DFT results

- third intermediate, HF$_2$⁻(aq) cleavage of Si-Sn in SiH$_2$(OH)-SnH$_3$ (cluster model of SiGeSn), 3 further explicit waters, etchant at 1 mol/L, associative path; at this point: with the bond broken and a new group on the center: B3LYP-D4/C-PCM Si-Sn bond distance (bond to the leaving group) 4.909 angstrom